MgSc₂Fe intermetallic in P4/mmm; WC; theoretical band gap 0.00 eV
SrCaMgGa₇ intermetallic in P-4m2; r²SCAN; lattice constant a 4.344 Å; lattice constant c 22.02 Å; density 5.116 g/cm³; mean distance to the nearest neighbour 2.711 Å